Relaxed structures from a DFT study of these cases:
- H2 adsorbed on amorphous Al2O3 with 7.2 OH per nm², carrying the product of O-H* + Ru(acac)2(CO)2 → O-Ru(acac)(CO)2* + Hacac
- the reaction Ru(acac)(CO)2* + H2 → RuH(CO)2* + Hacac on amorphous Al2O3 with 7.2 OH per nm², carrying the product of O-H* + Ru(acac)2(CO)2 → O-Ru(acac)(CO)2* + Hacac

They can include metastable forms and reference structures, such as a clean host or a free molecule. Learned potentials proposed many of the starting structures, and made any amorphous part.

A slab (Al72C2H28O124Ru), relaxed in r2SCAN+rVV10 with the first 104 atoms held:
227
Lattice="14.9465 0 0 -0.4733 14.8365 0 0 0 30" pbc="T T F"
H 10.179 3.767 6
H 2.469 11.185 6
H 1.038 0.044 6.198
H 8.275 7.462 6.198
H 3.041 3.541 6.731
H 10.277 10.959 6.731
O 0.355 0.411 6.761
O 10.582 3.503 6.828
O 7.592 7.829 6.761
O 2.872 10.921 6.828
H 12.92 3.476 7.071
H 5.21 10.894 7.071
O 3.419 3.941 7.52
O 10.655 11.36 7.52
H 5.532 0.909 7.611
H 12.769 8.327 7.611
O 12.959 4.206 7.703
H 6.51 6.627 7.696
O 5.249 11.624 7.703
H 13.746 14.045 7.696
O 0.908 3.279 7.923
O 9.609 5.759 7.856
O 8.144 10.697 7.923
O 1.899 13.177 7.856
O 2.869 1.349 8.008
O 5.553 1.782 8.013
O 10.106 8.767 8.008
O 12.79 9.2 8.013
O 9.796 0.95 8.106
Al 0.861 1.464 8.097
Al 9.611 2.621 8.104
O 7.967 3.343 8.13
Al 11.228 4.802 8.081
O 2.086 8.368 8.106
Al 8.097 8.882 8.097
Al 1.901 10.039 8.104
O 0.257 10.761 8.13
Al 3.518 12.22 8.081
O 6.422 5.827 8.281
O 13.659 13.245 8.281
Al 8.092 5.105 8.485
Al 0.382 12.523 8.485
Al 4.02 2.601 8.626
O 11.853 6.381 8.639
Al 11.257 10.019 8.626
O 4.143 13.8 8.639
O 14.058 1.818 8.656
O 6.348 9.236 8.656
Al 2.06 4.405 8.78
Al 10.14 7.227 8.85
Al 9.296 11.824 8.78
Al 2.43 14.646 8.85
Al 14.329 3.702 8.858
Al 6.62 11.12 8.858
O 3.364 5.818 9.201
O 10.6 13.236 9.201
Al 6.812 2.434 9.336
O 10.482 3.667 9.326
Al 14.048 9.853 9.336
O 2.772 11.086 9.326
Al 10.332 0.011 9.432
O 1.192 0.202 9.424
Al 2.622 7.429 9.432
O 8.428 7.62 9.424
O 5.396 3.583 9.509
O 0.506 5.039 9.528
Al 5.085 5.312 9.5
O 12.633 11.001 9.509
O 7.743 12.458 9.528
Al 12.322 12.73 9.5
O 2.82 3.28 9.972
O 10.057 10.698 9.972
Al 12.64 7.015 10.114
Al 4.93 14.433 10.114
O 6.635 0.832 10.174
Al 13.199 1.684 10.16
O 8.344 5.219 10.245
O 13.872 8.251 10.174
Al 5.489 9.102 10.16
O 0.634 12.638 10.245
O 11.574 0.961 10.329
O 3.864 8.38 10.329
O 13.266 3.426 10.36
O 5.556 10.844 10.36
O 3.74 0.205 10.503
O 10.977 7.623 10.503
O 8.234 2.634 10.619
O 0.524 10.052 10.619
Al 7.493 6.852 10.739
O 1.411 7.275 10.674
Al -0.216 14.27 10.739
O 8.648 14.694 10.674
Al 9.451 3.925 10.782
Al 1.741 11.344 10.782
O 5.783 6.028 10.955
O 13.02 13.446 10.955
O 13.334 5.786 11.122
O 5.624 13.205 11.122
Al 0.322 5.853 11.183
Al 7.559 13.271 11.183
O 14.385 0.993 11.252
O 6.675 8.411 11.252
Al 7.978 1.094 11.604
Al 0.268 8.512 11.604
Al 2.661 3.553 11.641
Al 9.893 10.97 11.644
Al 12.513 4.328 11.701
Al 4.804 11.747 11.705
O 10.704 4.456 11.963
O 2.999 11.882 11.954
Al 2.944 0.413 12.087
Al 11.056 0.925 12.085
Al 10.176 7.83 12.091
Al 3.343 8.341 12.086
O 1.125 4.377 12.189
O 8.632 6.912 12.182
O 8.354 11.797 12.186
O 0.912 14.357 12.211
O 4.007 4.338 12.49
O 11.23 11.769 12.5
O 9.554 1.704 12.57
O 2.815 2.1 12.574
O 0.143 6.92 12.619
O 1.843 9.127 12.561
O 10.045 9.518 12.579
O 7.384 14.339 12.623
O 12.373 2.047 12.669
Al 5.185 5.753 12.698
O 4.661 9.459 12.671
Al 12.422 13.176 12.688
O 6.656 1.7 12.783
O 13.872 9.109 12.767
Al 13.967 1.242 12.899
Al 6.254 8.658 12.902
O 3.726 6.924 13.067
O 10.962 14.347 13.071
O 11.368 7.195 13.203
O 3.679 14.622 13.175
O 6.669 4.77 13.303
O 13.888 12.195 13.303
O 12.704 4.528 13.514
O 6.247 7.065 13.538
O 4.997 11.948 13.518
O 13.471 14.489 13.533
Al 7.839 6.285 13.677
Al 0.114 13.707 13.706
Al 5.43 0.793 13.783
Al 6.657 3.121 13.836
Al 10.842 4.841 13.818
Al 12.653 8.22 13.793
Al 13.892 10.538 13.811
Al 3.131 12.276 13.816
Al 0.693 3.85 13.87
Al 7.907 11.277 13.864
O 14.509 2.503 13.974
Al 3.687 3.446 14.041
O 6.789 9.924 13.974
Al 10.919 10.881 14.053
Al 9.486 2.054 14.312
Al 0.336 6.889 14.323
Al 1.773 9.483 14.308
O 1.406 12.588 14.339
Al 7.574 14.301 14.329
O 9.12 5.179 14.388
O 5.072 2.46 14.499
Al 12.568 2.787 14.467
O 10.806 3.163 14.542
O 12.311 9.899 14.486
Al 4.848 10.196 14.473
O 3.096 10.59 14.531
H 8.688 4.243 14.687
H 0.982 11.675 14.667
O 8.097 2.961 14.801
O 2.073 3.14 14.779
O 0.111 5.209 14.799
O 8.641 7.517 14.788
O 0.371 10.366 14.78
O 9.293 10.604 14.784
O 7.337 12.629 14.812
O 1.313 0.041 14.939
O 9.498 0.338 14.885
O 4.028 5.097 14.879
Al 3.489 6.98 14.943
O 13.618 7.218 14.919
O 1.779 7.766 14.861
O 11.245 12.522 14.909
Al 10.749 14.407 14.943
O 5.915 14.643 14.925
Al 13.181 5.432 15.092
Al 5.451 12.858 15.1
O 12.325 1.098 15.186
O 4.6 8.505 15.199
O 3.681 13.177 15.34
O 11.401 5.724 15.363
Al 1.534 1.65 15.631
Al 8.81 9.082 15.592
Al 9.932 6.626 15.732
H 4.193 5.01 15.834
O 13.127 3.79 15.942
O 5.403 11.204 15.949
H 11.301 12.465 15.88
Al 2.153 13.928 15.865
H 12.696 0.974 16.069
H 4.991 8.389 16.081
O 10.434 8.385 16.128
O 3.033 0.893 16.347
H 13.933 3.396 16.339
H 6.173 10.819 16.4
O 3.472 6.621 16.677
O 10.826 14.084 16.697
O 0.312 2.176 16.757
H 3.728 1.232 16.91
H 10.976 8.654 16.87
O 7.655 9.194 16.852
O 5.882 4.874 17.181
O 9.113 6.334 17.262
H 3.134 7.276 17.287
O 1.565 13.14 17.265
H 10.287 14.588 17.305
C 6.279 5.931 17.44
H 0.421 2.024 17.696
H 9.074 5.473 17.679
Ru 7.06 7.545 17.734
H 0.742 13.367 17.692
H 5.688 8.273 17.954
C 6.946 7.02 19.469
O 6.871 6.758 20.589

A slab (Al72C2H28O124Ru), relaxed in r2SCAN+rVV10 with the first 104 atoms held:
227
Lattice="14.9465 0 0 -0.4733 14.8365 0 0 0 30" pbc="T T F"
H 10.179 3.767 6
H 2.469 11.185 6
H 1.038 0.044 6.198
H 8.275 7.462 6.198
H 3.041 3.541 6.731
H 10.277 10.959 6.731
O 0.355 0.411 6.761
O 10.582 3.503 6.828
O 7.592 7.829 6.761
O 2.872 10.921 6.828
H 12.92 3.476 7.071
H 5.21 10.894 7.071
O 3.419 3.941 7.52
O 10.655 11.36 7.52
H 5.532 0.909 7.611
H 12.769 8.327 7.611
O 12.959 4.206 7.703
H 6.51 6.627 7.696
O 5.249 11.624 7.703
H 13.746 14.045 7.696
O 0.908 3.279 7.923
O 9.609 5.759 7.856
O 8.144 10.697 7.923
O 1.899 13.177 7.856
O 2.869 1.349 8.008
O 5.553 1.782 8.013
O 10.106 8.767 8.008
O 12.79 9.2 8.013
O 9.796 0.95 8.106
Al 0.861 1.464 8.097
Al 9.611 2.621 8.104
O 7.967 3.343 8.13
Al 11.228 4.802 8.081
O 2.086 8.368 8.106
Al 8.097 8.882 8.097
Al 1.901 10.039 8.104
O 0.257 10.761 8.13
Al 3.518 12.22 8.081
O 6.422 5.827 8.281
O 13.659 13.245 8.281
Al 8.092 5.105 8.485
Al 0.382 12.523 8.485
Al 4.02 2.601 8.626
O 11.853 6.381 8.639
Al 11.257 10.019 8.626
O 4.143 13.8 8.639
O 14.058 1.818 8.656
O 6.348 9.236 8.656
Al 2.06 4.405 8.78
Al 10.14 7.227 8.85
Al 9.296 11.824 8.78
Al 2.43 14.646 8.85
Al 14.329 3.702 8.858
Al 6.62 11.12 8.858
O 3.364 5.818 9.201
O 10.6 13.236 9.201
Al 6.812 2.434 9.336
O 10.482 3.667 9.326
Al 14.048 9.853 9.336
O 2.772 11.086 9.326
Al 10.332 0.011 9.432
O 1.192 0.202 9.424
Al 2.622 7.429 9.432
O 8.428 7.62 9.424
O 5.396 3.583 9.509
O 0.506 5.039 9.528
Al 5.085 5.312 9.5
O 12.633 11.001 9.509
O 7.743 12.458 9.528
Al 12.322 12.73 9.5
O 2.82 3.28 9.972
O 10.057 10.698 9.972
Al 12.64 7.015 10.114
Al 4.93 14.433 10.114
O 6.635 0.832 10.174
Al 13.199 1.684 10.16
O 8.344 5.219 10.245
O 13.872 8.251 10.174
Al 5.489 9.102 10.16
O 0.634 12.638 10.245
O 11.574 0.961 10.329
O 3.864 8.38 10.329
O 13.266 3.426 10.36
O 5.556 10.844 10.36
O 3.74 0.205 10.503
O 10.977 7.623 10.503
O 8.234 2.634 10.619
O 0.524 10.052 10.619
Al 7.493 6.852 10.739
O 1.411 7.275 10.674
Al -0.216 14.27 10.739
O 8.648 14.694 10.674
Al 9.451 3.925 10.782
Al 1.741 11.344 10.782
O 5.783 6.028 10.955
O 13.02 13.446 10.955
O 13.334 5.786 11.122
O 5.624 13.205 11.122
Al 0.322 5.853 11.183
Al 7.559 13.271 11.183
O 14.385 0.993 11.252
O 6.675 8.411 11.252
Al 7.978 1.094 11.604
Al 0.268 8.512 11.604
Al 2.664 3.558 11.641
Al 9.895 10.971 11.644
Al 12.512 4.327 11.703
Al 4.804 11.742 11.708
O 10.704 4.458 11.963
O 2.998 11.88 11.957
Al 2.946 0.416 12.088
Al 11.054 0.927 12.084
Al 10.176 7.829 12.093
Al 3.345 8.347 12.086
O 1.126 4.377 12.192
O 8.634 6.909 12.173
O 8.355 11.798 12.186
O 0.913 14.358 12.211
O 4.01 4.342 12.493
O 11.231 11.77 12.5
O 9.554 1.706 12.57
O 2.822 2.105 12.576
O 0.146 6.919 12.622
O 1.842 9.124 12.566
O 10.055 9.519 12.579
O 7.383 14.341 12.623
O 12.371 2.051 12.667
Al 5.187 5.758 12.692
O 4.66 9.475 12.658
Al 12.422 13.175 12.689
O 6.658 1.703 12.782
O 13.869 9.107 12.765
Al 13.964 1.243 12.899
Al 6.248 8.666 12.9
O 3.732 6.929 13.067
O 10.962 14.35 13.07
O 11.366 7.186 13.206
O 3.683 14.63 13.176
O 6.668 4.778 13.302
O 13.889 12.194 13.304
O 12.701 4.535 13.518
O 6.247 7.072 13.534
O 4.995 11.951 13.522
O 13.472 14.489 13.532
Al 7.839 6.299 13.673
Al 0.115 13.705 13.704
Al 5.433 0.797 13.785
Al 6.657 3.127 13.826
Al 10.843 4.852 13.817
Al 12.652 8.217 13.794
Al 13.891 10.536 13.81
Al 3.13 12.266 13.82
Al 0.693 3.847 13.873
Al 7.909 11.28 13.867
O 14.501 2.507 13.972
Al 3.682 3.438 14.039
O 6.782 9.934 13.97
Al 10.916 10.877 14.052
Al 9.485 2.061 14.311
Al 0.343 6.885 14.327
Al 1.774 9.479 14.314
O 1.404 12.581 14.339
Al 7.575 14.305 14.329
O 9.119 5.193 14.39
O 5.076 2.465 14.499
Al 12.565 2.792 14.466
O 10.803 3.172 14.54
O 12.31 9.897 14.486
Al 4.858 10.205 14.48
O 3.101 10.579 14.538
H 8.686 4.254 14.686
O 8.66 7.547 14.744
H 0.979 11.669 14.666
O 8.096 2.974 14.798
O 2.068 3.129 14.782
O 0.111 5.207 14.804
O 0.369 10.36 14.78
O 9.292 10.605 14.786
O 7.338 12.634 14.81
O 1.314 0.037 14.938
O 9.496 0.345 14.885
O 4.004 5.082 14.89
Al 3.506 6.986 14.947
O 13.621 7.217 14.92
O 1.793 7.76 14.869
O 11.242 12.523 14.907
Al 10.746 14.409 14.94
O 5.917 14.648 14.927
Al 13.177 5.435 15.099
Al 5.451 12.865 15.101
O 12.321 1.101 15.183
O 4.63 8.508 15.19
O 3.678 13.177 15.339
O 11.392 5.727 15.378
Al 1.532 1.643 15.639
Al 8.802 9.085 15.604
Al 9.916 6.642 15.702
O 13.123 3.791 15.945
H 4.069 5.029 15.861
H 5.218 8.297 15.932
H 11.295 12.466 15.878
Al 2.149 13.921 15.867
O 5.412 11.216 15.953
H 12.678 0.982 16.072
O 10.437 8.378 16.129
H 13.928 3.398 16.342
O 3.03 0.885 16.355
H 6.184 10.835 16.405
O 3.524 6.595 16.676
O 10.826 14.091 16.695
O 0.31 2.174 16.761
H 6.188 6.669 16.922
H 10.984 8.644 16.869
O 7.684 9.171 16.881
H 3.688 1.203 16.973
O 8.987 6.352 17.197
H 3.258 7.245 17.326
O 1.561 13.136 17.267
H 10.269 14.578 17.3
H 8.983 5.489 17.613
H 0.383 1.97 17.694
H 0.717 13.322 17.671
Ru 7.131 7.487 17.844
C 5.631 8.284 18.485
O 4.656 8.752 18.882
C 6.813 6.05 18.965
O 6.624 5.149 19.66
